First-principles data

## strontium lanthanum gold sulfide SrLaAuS3 (No. 11)
r2SCAN+rVV10 results
Bader partial charge averaged over Sr sites: 1.54 e
Bader partial charge averaged over La sites: 1.89 e
Bader partial charge averaged over Au sites: -0.02 e
Bader partial charge averaged over S sites: -1.14 e

## ordered InSe0.75S0.25 (No. 31)
r2SCAN+rVV10 results
hull distance: 149 meV atom⁻¹
cohesive energy: 3.24 eV/atom
ρ: 4.71 g/cm³

## NaLiNi2F6 (R3)
r2SCAN+U results
hull distance: 28 meV atom⁻¹
ρ: 3.97 g/cm³

## Sr2AgAu2 intermetallic (No. 71)
r2SCAN results
electric field gradient V_zz at Sr: -2.82 ×10²¹ V/m²
electric field gradient asymmetry η at the strontium nucleus: 0.89
Sr quadrupolar coupling magnitude: 20.8 MHz
highest NQR transition frequency for Sr: 3.23 MHz
electric field gradient V_zz at Ag: 11.1 ×10²¹ V/m²
electric field gradient asymmetry η at the silver nucleus: 0.32